Relaxed structures from a DFT study of these cases:
- Si2H6 adsorbed on bare Ge(100), with buckled dimers (p(2×2))
- the reaction Si2H6 → SiH2(SiH3)* + H* on bare Ge(100), with buckled dimers (p(2×2))
- the reaction Si2H6 → SiH3* + SiH3* on bare Ge(100), with buckled dimers (p(2×2))

They can include metastable forms and reference structures, such as a clean host or a free molecule. Learned potentials proposed many of the starting structures, and made any amorphous part.

A slab (Ge56H22Si2), relaxed in r2SCAN+rVV10 with the first 32 atoms held:
80
Lattice="11.3135 0 0 0 11.3135 0 0 0 27.5" pbc="T T F"
H 3.683 0.842 6.007
H 9.322 0.855 6
H 4.815 1.974 6.007
H 10.459 1.992 6
H 0.855 3.665 6
H 6.498 3.683 6.007
H 1.992 4.802 6
H 7.63 4.815 6.007
H 3.665 6.511 6
H 9.34 6.498 6.007
H 4.802 7.648 6
H 10.472 7.63 6.007
H 0.842 9.34 6.007
H 6.511 9.322 6
H 1.974 10.472 6.007
H 7.648 10.459 6
Ge 2.828 0 6.938
Ge 8.485 0 6.938
Ge 0 2.828 6.938
Ge 5.657 2.828 6.938
Ge 2.828 5.657 6.938
Ge 8.485 5.657 6.938
Ge 0 8.485 6.938
Ge 5.657 8.485 6.938
Ge 1.414 1.414 8.352
Ge 7.071 1.414 8.352
Ge 4.243 4.243 8.352
Ge 9.899 4.243 8.352
Ge 1.414 7.071 8.352
Ge 7.071 7.071 8.352
Ge 4.243 9.899 8.352
Ge 9.899 9.899 8.352
Ge 11.306 0.01 9.759
Ge 8.531 2.784 9.76
Ge 2.784 2.873 9.759
Ge 0.008 5.649 9.761
Ge 5.645 5.665 9.757
Ge 2.872 8.441 9.761
Ge 8.441 8.53 9.759
Ge 5.666 11.303 9.759
Ge 4.218 1.431 11.077
Ge 7.087 4.219 11.074
Ge 9.873 7.093 11.08
Ge 1.433 9.877 11.082
Ge 9.926 1.395 11.263
Ge 1.395 4.265 11.263
Ge 4.264 7.047 11.263
Ge 7.051 9.921 11.262
Ge 5.662 2.815 12.46
Ge 8.479 5.647 12.455
Ge 0.009 8.475 12.464
Ge 2.83 11.311 12.47
Ge 0.005 2.832 12.725
Ge 2.834 5.652 12.725
Ge 5.665 8.475 12.719
Ge 8.499 11.306 12.716
Ge 4.231 4.082 14.047
Ge 9.736 4.23 14.027
Ge 1.441 7.228 14.044
Ge 1.572 1.447 14.065
Ge 7.125 1.566 14.055
Ge 7.239 7.103 14.061
Ge 9.875 9.735 14.057
Ge 4.099 9.861 14.055
Ge 4.991 0.681 14.833
Ge 6.369 4.96 14.835
Ge 0.697 10.618 14.83
Ge 10.648 6.325 14.94
Ge 3.306 2.368 15.651
Ge 8.065 3.278 15.658
Ge 8.914 8.066 15.702
Ge 2.38 8.928 15.655
H 0.532 3.602 16.491
H 3.519 5.806 16.602
H 11.159 5.9 16.788
Si 0.631 4.742 17.43
Si 2.798 5.509 17.865
H 3.524 4.464 18.63
H 11.182 4.445 18.67
H 2.695 6.74 18.687

A slab (Ge56H22Si2), relaxed in r2SCAN+rVV10 with the first 32 atoms held:
80
Lattice="11.3135 0 0 0 11.3135 0 0 0 27.5" pbc="T T F"
H 3.683 0.842 6.007
H 9.322 0.855 6
H 4.815 1.974 6.007
H 10.459 1.992 6
H 0.855 3.665 6
H 6.498 3.683 6.007
H 1.992 4.802 6
H 7.63 4.815 6.007
H 3.665 6.511 6
H 9.34 6.498 6.007
H 4.802 7.648 6
H 10.472 7.63 6.007
H 0.842 9.34 6.007
H 6.511 9.322 6
H 1.974 10.472 6.007
H 7.648 10.459 6
Ge 2.828 0 6.938
Ge 8.485 0 6.938
Ge 0 2.828 6.938
Ge 5.657 2.828 6.938
Ge 2.828 5.657 6.938
Ge 8.485 5.657 6.938
Ge 0 8.485 6.938
Ge 5.657 8.485 6.938
Ge 1.414 1.414 8.352
Ge 7.071 1.414 8.352
Ge 4.243 4.243 8.352
Ge 9.899 4.243 8.352
Ge 1.414 7.071 8.352
Ge 7.071 7.071 8.352
Ge 4.243 9.899 8.352
Ge 9.899 9.899 8.352
Ge 11.308 0.017 9.754
Ge 8.523 2.787 9.761
Ge 2.781 2.876 9.755
Ge 0.003 5.654 9.768
Ge 5.644 5.66 9.758
Ge 2.871 8.444 9.759
Ge 8.447 8.522 9.759
Ge 5.675 11.296 9.757
Ge 4.226 1.435 11.058
Ge 7.1 4.236 11.09
Ge 9.872 7.098 11.101
Ge 1.422 9.874 11.075
Ge 9.926 1.399 11.254
Ge 1.395 4.262 11.265
Ge 4.259 7.042 11.255
Ge 7.059 9.911 11.261
Ge 2.84 0.001 12.434
Ge 5.645 2.823 12.451
Ge 8.506 5.629 12.487
Ge 0.026 8.477 12.475
Ge 11.279 2.864 12.724
Ge 2.79 5.693 12.725
Ge 5.684 8.443 12.707
Ge 8.526 11.288 12.708
Ge 1.468 1.361 13.995
Ge 7.168 1.583 14.014
Ge 4.278 4.191 14.022
Ge 4.078 9.808 14.007
Ge 9.79 4.305 14.083
Ge 7.268 7.109 14.079
Ge 1.349 7.196 14.064
Ge 9.852 9.695 14.079
Ge 5.121 0.539 14.779
Ge 0.685 10.524 14.85
Ge 6.437 4.966 14.858
Ge 3.375 2.266 15.253
Ge 10.763 6.22 15.289
Ge 8.102 3.256 15.649
Ge 2.404 8.87 15.64
Ge 8.949 8.014 15.734
H 1.707 4.77 16.965
Si 0.423 5.445 17.314
Si 3.165 2.315 17.63
H 1.74 2.242 18.031
H 10.879 4.462 18.027
H 3.875 1.115 18.148
H 3.802 3.532 18.188
H 0.74 6.564 18.239

A slab (Ge56H22Si2), relaxed in r2SCAN+rVV10 with the first 32 atoms held:
80
Lattice="11.3135 0 0 0 11.3135 0 0 0 27.5" pbc="T T F"
H 3.683 0.842 6.007
H 9.322 0.855 6
H 4.815 1.974 6.007
H 10.459 1.992 6
H 0.855 3.665 6
H 6.498 3.683 6.007
H 1.992 4.802 6
H 7.63 4.815 6.007
H 3.665 6.511 6
H 9.34 6.498 6.007
H 4.802 7.648 6
H 10.472 7.63 6.007
H 0.842 9.34 6.007
H 6.511 9.322 6
H 1.974 10.472 6.007
H 7.648 10.459 6
Ge 2.828 0 6.938
Ge 8.485 0 6.938
Ge 0 2.828 6.938
Ge 5.657 2.828 6.938
Ge 2.828 5.657 6.938
Ge 8.485 5.657 6.938
Ge 0 8.485 6.938
Ge 5.657 8.485 6.938
Ge 1.414 1.414 8.352
Ge 7.071 1.414 8.352
Ge 4.243 4.243 8.352
Ge 9.899 4.243 8.352
Ge 1.414 7.071 8.352
Ge 7.071 7.071 8.352
Ge 4.243 9.899 8.352
Ge 9.899 9.899 8.352
Ge 11.305 0.013 9.756
Ge 8.527 2.786 9.763
Ge 2.785 2.872 9.758
Ge 0.009 5.649 9.76
Ge 5.642 5.664 9.756
Ge 2.87 8.441 9.762
Ge 8.441 8.53 9.756
Ge 5.67 11.303 9.758
Ge 4.226 1.436 11.074
Ge 7.083 4.223 11.078
Ge 9.877 7.099 11.076
Ge 1.436 9.887 11.076
Ge 9.924 1.392 11.263
Ge 1.395 4.261 11.261
Ge 4.262 7.044 11.263
Ge 7.052 9.918 11.262
Ge 8.483 5.651 12.447
Ge 5.659 2.819 12.471
Ge 0.008 8.494 12.454
Ge 2.844 11.312 12.46
Ge 0.005 2.826 12.722
Ge 2.825 5.652 12.724
Ge 5.668 8.468 12.716
Ge 8.501 11.299 12.72
Ge 1.572 1.422 14.047
Ge 9.736 4.234 14.01
Ge 1.421 7.238 14.018
Ge 4.095 9.845 14.05
Ge 7.122 1.557 14.055
Ge 4.215 4.082 14.064
Ge 7.24 7.093 14.058
Ge 9.866 9.723 14.069
Ge 4.998 0.651 14.841
Ge 6.359 4.955 14.828
Ge 0.698 10.595 14.832
Ge 10.644 6.323 14.957
H 1.478 4.396 15.419
Ge 3.302 2.337 15.644
Ge 8.061 3.282 15.642
Ge 8.898 8.056 15.723
Ge 2.384 8.903 15.653
H 11.193 5.653 16.68
H 10.941 1.744 16.769
Si 1.018 4.585 16.809
H 2.047 5.289 17.612
Si 0.082 2.688 17.821
H 1.123 2.045 18.66
H 10.249 3.088 18.672

A slab (Ge56H22Si2), relaxed in r2SCAN+rVV10 with the first 32 atoms held:
80
Lattice="11.3135 0 0 0 11.3135 0 0 0 27.5" pbc="T T F"
H 3.683 0.842 6.007
H 9.322 0.855 6
H 4.815 1.974 6.007
H 10.459 1.992 6
H 0.855 3.665 6
H 6.498 3.683 6.007
H 1.992 4.802 6
H 7.63 4.815 6.007
H 3.665 6.511 6
H 9.34 6.498 6.007
H 4.802 7.648 6
H 10.472 7.63 6.007
H 0.842 9.34 6.007
H 6.511 9.322 6
H 1.974 10.472 6.007
H 7.648 10.459 6
Ge 2.828 0 6.938
Ge 8.485 0 6.938
Ge 0 2.828 6.938
Ge 5.657 2.828 6.938
Ge 2.828 5.657 6.938
Ge 8.485 5.657 6.938
Ge 0 8.485 6.938
Ge 5.657 8.485 6.938
Ge 1.414 1.414 8.352
Ge 7.071 1.414 8.352
Ge 4.243 4.243 8.352
Ge 9.899 4.243 8.352
Ge 1.414 7.071 8.352
Ge 7.071 7.071 8.352
Ge 4.243 9.899 8.352
Ge 9.899 9.899 8.352
Ge 11.305 0.01 9.758
Ge 8.529 2.783 9.757
Ge 2.785 2.872 9.761
Ge 0.012 5.649 9.756
Ge 5.649 5.665 9.76
Ge 2.873 8.44 9.759
Ge 8.438 8.53 9.759
Ge 5.662 11.304 9.759
Ge 4.222 1.435 11.083
Ge 7.095 4.218 11.078
Ge 9.883 7.095 11.071
Ge 1.439 9.883 11.077
Ge 9.92 1.393 11.261
Ge 1.392 4.266 11.263
Ge 4.261 7.048 11.263
Ge 7.043 9.919 11.263
Ge 2.826 0.002 12.473
Ge 5.646 2.838 12.464
Ge 8.492 5.664 12.45
Ge 11.307 8.5 12.457
Ge 8.47 0.009 12.715
Ge 11.305 2.838 12.718
Ge 2.823 5.661 12.725
Ge 5.651 8.481 12.724
Ge 4.215 4.085 14.046
Ge 7.235 7.081 14.02
Ge 1.425 7.233 14.045
Ge 1.56 1.457 14.058
Ge 7.096 1.579 14.056
Ge 9.731 4.21 14.058
Ge 9.846 9.751 14.051
Ge 4.085 9.865 14.067
Ge 4.96 0.695 14.831
Ge 10.601 6.353 14.829
Ge 0.663 10.639 14.833
Ge 6.323 4.989 14.937
Ge 2.347 8.947 15.649
Ge 3.279 2.386 15.659
Ge 8.056 3.249 15.699
Ge 8.905 8.036 15.65
H 5.119 7.706 16.423
H 2.143 5.494 16.581
H 5.82 5.424 16.782
Si 5.023 6.591 17.392
Si 2.858 5.824 17.839
H 2.122 6.881 18.577
H 5.782 6.922 18.625
H 2.969 4.612 18.688

A slab (Ge56H22Si2), relaxed in r2SCAN+rVV10 with the first 32 atoms held:
80
Lattice="11.3135 0 0 0 11.3135 0 0 0 27.5" pbc="T T F"
H 3.683 0.842 6.007
H 9.322 0.855 6
H 4.815 1.974 6.007
H 10.459 1.992 6
H 0.855 3.665 6
H 6.498 3.683 6.007
H 1.992 4.802 6
H 7.63 4.815 6.007
H 3.665 6.511 6
H 9.34 6.498 6.007
H 4.802 7.648 6
H 10.472 7.63 6.007
H 0.842 9.34 6.007
H 6.511 9.322 6
H 1.974 10.472 6.007
H 7.648 10.459 6
Ge 2.828 0 6.938
Ge 8.485 0 6.938
Ge 0 2.828 6.938
Ge 5.657 2.828 6.938
Ge 2.828 5.657 6.938
Ge 8.485 5.657 6.938
Ge 0 8.485 6.938
Ge 5.657 8.485 6.938
Ge 1.414 1.414 8.352
Ge 7.071 1.414 8.352
Ge 4.243 4.243 8.352
Ge 9.899 4.243 8.352
Ge 1.414 7.071 8.352
Ge 7.071 7.071 8.352
Ge 4.243 9.899 8.352
Ge 9.899 9.899 8.352
Ge 11.305 0.013 9.758
Ge 8.526 2.786 9.758
Ge 2.783 2.874 9.762
Ge 0.015 5.642 9.76
Ge 5.643 5.665 9.757
Ge 2.87 8.445 9.758
Ge 8.449 8.521 9.756
Ge 5.662 11.309 9.763
Ge 4.217 1.44 11.092
Ge 7.085 4.221 11.074
Ge 9.885 7.086 11.077
Ge 1.434 9.884 11.077
Ge 7.057 9.914 11.25
Ge 9.929 1.404 11.26
Ge 1.397 4.26 11.274
Ge 4.251 7.042 11.26
Ge 8.512 5.616 12.436
Ge 0.038 8.457 12.441
Ge 5.665 2.826 12.477
Ge 2.83 11.305 12.477
Ge 8.482 0.006 12.701
Ge 11.305 2.836 12.74
Ge 2.821 5.666 12.741
Ge 5.65 8.488 12.698
Ge 9.755 4.264 14.047
Ge 7.171 7.015 13.981
Ge 9.959 9.805 13.989
Ge 1.576 1.456 14.071
Ge 7.113 1.56 14.068
Ge 4.205 4.084 14.071
Ge 1.393 7.213 14.052
Ge 4.099 9.858 14.068
Ge 4.973 0.685 14.848
Ge 6.363 4.89 14.864
Ge 0.773 10.611 14.865
Ge 10.84 6.127 15.24
Ge 9.071 7.901 15.27
Ge 3.283 2.378 15.681
Ge 8.098 3.25 15.664
Ge 2.41 8.873 15.664
H 7.309 9.707 17.201
Si 8.276 8.594 17.397
H 0.969 4.454 17.545
Si 0.02 5.598 17.506
H 7.581 7.462 18.063
H 10.088 5.222 18.223
H 0.635 6.765 18.189
H 9.391 9.067 18.258

A slab (Ge56H22Si2), relaxed in r2SCAN+rVV10 with the first 32 atoms held:
80
Lattice="11.3135 0 0 0 11.3135 0 0 0 27.5" pbc="T T F"
H 3.683 0.842 6.007
H 9.322 0.855 6
H 4.815 1.974 6.007
H 10.459 1.992 6
H 0.855 3.665 6
H 6.498 3.683 6.007
H 1.992 4.802 6
H 7.63 4.815 6.007
H 3.665 6.511 6
H 9.34 6.498 6.007
H 4.802 7.648 6
H 10.472 7.63 6.007
H 0.842 9.34 6.007
H 6.511 9.322 6
H 1.974 10.472 6.007
H 7.648 10.459 6
Ge 2.828 0 6.938
Ge 8.485 0 6.938
Ge 0 2.828 6.938
Ge 5.657 2.828 6.938
Ge 2.828 5.657 6.938
Ge 8.485 5.657 6.938
Ge 0 8.485 6.938
Ge 5.657 8.485 6.938
Ge 1.414 1.414 8.352
Ge 7.071 1.414 8.352
Ge 4.243 4.243 8.352
Ge 9.899 4.243 8.352
Ge 1.414 7.071 8.352
Ge 7.071 7.071 8.352
Ge 4.243 9.899 8.352
Ge 9.899 9.899 8.352
Ge 11.306 0.012 9.756
Ge 8.529 2.784 9.761
Ge 2.786 2.872 9.758
Ge 0.01 5.648 9.76
Ge 5.643 5.665 9.756
Ge 2.872 8.441 9.762
Ge 8.44 8.531 9.756
Ge 5.666 11.304 9.76
Ge 4.22 1.435 11.081
Ge 7.083 4.22 11.074
Ge 9.876 7.097 11.072
Ge 1.435 9.885 11.076
Ge 9.926 1.393 11.263
Ge 1.396 4.261 11.262
Ge 4.264 7.045 11.264
Ge 7.051 9.919 11.262
Ge 8.48 5.652 12.443
Ge 5.66 2.82 12.47
Ge 0.007 8.487 12.45
Ge 2.835 11.31 12.47
Ge 0.007 2.827 12.723
Ge 2.831 5.649 12.725
Ge 5.667 8.471 12.718
Ge 8.5 11.303 12.718
Ge 9.735 4.234 14.008
Ge 1.43 7.235 14.018
Ge 1.572 1.434 14.066
Ge 7.124 1.56 14.055
Ge 4.22 4.083 14.068
Ge 7.24 7.096 14.055
Ge 9.872 9.728 14.058
Ge 4.097 9.849 14.055
Ge 4.995 0.665 14.835
Ge 6.368 4.956 14.832
Ge 0.699 10.601 14.834
Ge 10.649 6.322 14.933
Ge 8.073 3.279 15.647
Ge 3.308 2.346 15.659
Ge 8.912 8.055 15.702
Ge 2.383 8.903 15.651
H 0.478 3.506 16.287
H 2.185 5.264 16.461
H 11.166 5.785 16.745
Si 0.934 4.707 17.021
Si 0.967 4.425 19.343
H 1.994 3.413 19.689
H 10.947 3.962 19.796
H 1.296 5.717 19.99

A slab (Ge56H22Si2), relaxed in r2SCAN+rVV10 with the first 32 atoms held:
80
Lattice="11.3135 0 0 0 11.3135 0 0 0 27.5" pbc="T T F"
H 3.683 0.842 6.007
H 9.322 0.855 6
H 4.815 1.974 6.007
H 10.459 1.992 6
H 0.855 3.665 6
H 6.498 3.683 6.007
H 1.992 4.802 6
H 7.63 4.815 6.007
H 3.665 6.511 6
H 9.34 6.498 6.007
H 4.802 7.648 6
H 10.472 7.63 6.007
H 0.842 9.34 6.007
H 6.511 9.322 6
H 1.974 10.472 6.007
H 7.648 10.459 6
Ge 2.828 0 6.938
Ge 8.485 0 6.938
Ge 0 2.828 6.938
Ge 5.657 2.828 6.938
Ge 2.828 5.657 6.938
Ge 8.485 5.657 6.938
Ge 0 8.485 6.938
Ge 5.657 8.485 6.938
Ge 1.414 1.414 8.352
Ge 7.071 1.414 8.352
Ge 4.243 4.243 8.352
Ge 9.899 4.243 8.352
Ge 1.414 7.071 8.352
Ge 7.071 7.071 8.352
Ge 4.243 9.899 8.352
Ge 9.899 9.899 8.352
Ge 11.299 0.017 9.757
Ge 8.524 2.787 9.764
Ge 2.781 2.876 9.753
Ge 0.009 5.655 9.765
Ge 5.647 5.657 9.761
Ge 2.871 8.441 9.759
Ge 8.453 8.524 9.754
Ge 5.667 11.3 9.756
Ge 4.224 1.443 11.067
Ge 7.091 4.224 11.093
Ge 9.87 7.09 11.097
Ge 1.418 9.872 11.069
Ge 7.061 9.914 11.244
Ge 9.926 1.403 11.268
Ge 1.395 4.262 11.259
Ge 4.259 7.042 11.259
Ge 2.823 11.31 12.427
Ge 5.651 2.816 12.477
Ge 8.5 5.629 12.476
Ge 0.032 8.468 12.473
Ge 11.298 2.861 12.73
Ge 2.84 5.638 12.726
Ge 5.709 8.438 12.69
Ge 8.496 11.297 12.708
Ge 1.59 1.478 14.021
Ge 1.311 7.081 14.03
Ge 4.204 9.926 13.957
Ge 7.148 1.568 14.056
Ge 4.226 4.084 14.08
Ge 9.779 4.296 14.06
Ge 7.264 7.085 14.077
Ge 9.829 9.69 14.052
Ge 6.385 4.943 14.828
Ge 0.572 10.729 14.786
Ge 5.008 0.734 14.852
Ge 2.318 8.988 15.218
Ge 10.732 6.191 15.316
Ge 8.092 3.279 15.635
Ge 3.271 2.376 15.683
Ge 8.943 8.016 15.726
H 1.149 4.193 17.134
Si 0.225 5.334 17.384
Si 2.849 8.901 17.536
H 3.632 7.677 17.838
H 3.674 10.1 17.841
H 0.969 6.373 18.144
H 10.41 4.857 18.224
H 1.621 8.929 18.368

A slab (Ge56H22Si2), relaxed in r2SCAN+rVV10 with the first 32 atoms held:
80
Lattice="11.3135 0 0 0 11.3135 0 0 0 27.5" pbc="T T F"
H 3.683 0.842 6.007
H 9.322 0.855 6
H 4.815 1.974 6.007
H 10.459 1.992 6
H 0.855 3.665 6
H 6.498 3.683 6.007
H 1.992 4.802 6
H 7.63 4.815 6.007
H 3.665 6.511 6
H 9.34 6.498 6.007
H 4.802 7.648 6
H 10.472 7.63 6.007
H 0.842 9.34 6.007
H 6.511 9.322 6
H 1.974 10.472 6.007
H 7.648 10.459 6
Ge 2.828 0 6.938
Ge 8.485 0 6.938
Ge 0 2.828 6.938
Ge 5.657 2.828 6.938
Ge 2.828 5.657 6.938
Ge 8.485 5.657 6.938
Ge 0 8.485 6.938
Ge 5.657 8.485 6.938
Ge 1.414 1.414 8.352
Ge 7.071 1.414 8.352
Ge 4.243 4.243 8.352
Ge 9.899 4.243 8.352
Ge 1.414 7.071 8.352
Ge 7.071 7.071 8.352
Ge 4.243 9.899 8.352
Ge 9.899 9.899 8.352
Ge 0.002 0.007 9.763
Ge 8.528 2.787 9.758
Ge 2.779 2.875 9.751
Ge 0.002 5.648 9.766
Ge 5.637 5.681 9.755
Ge 2.868 8.449 9.766
Ge 8.449 8.511 9.755
Ge 5.671 11.301 9.756
Ge 4.208 1.428 11.059
Ge 7.097 4.253 11.059
Ge 9.883 7.098 11.106
Ge 1.434 9.878 11.105
Ge 7.056 9.899 11.242
Ge 9.929 1.397 11.255
Ge 1.396 4.263 11.26
Ge 4.253 7.052 11.272
Ge 5.651 2.848 12.392
Ge 8.505 5.616 12.481
Ge 0.032 8.464 12.492
Ge 2.857 11.308 12.484
Ge 0.024 2.809 12.722
Ge 2.799 5.675 12.731
Ge 5.674 8.475 12.723
Ge 8.534 11.253 12.678
Ge 7.022 1.464 13.878
Ge 4.182 4.061 14.007
Ge 9.897 4.333 14.038
Ge 1.585 1.427 14.07
Ge 7.282 7.129 14.06
Ge 1.368 7.185 14.082
Ge 9.882 9.708 14.084
Ge 4.091 9.834 14.07
Ge 6.231 5.079 14.81
Ge 0.717 10.587 14.822
Ge 4.974 0.646 14.943
Ge 7.968 3.309 15.182
Ge 10.768 6.24 15.314
Ge 2.379 8.888 15.642
Ge 3.265 2.411 15.684
Ge 8.95 8.028 15.729
H 5.872 0.275 16.717
H 11.249 5.71 16.684
H 9.382 1.573 17.427
Si 8.168 2.433 17.387
Si 6.334 1.078 17.943
H 5.149 1.857 18.374
H 8.284 3.473 18.445
H 6.655 0.032 18.948
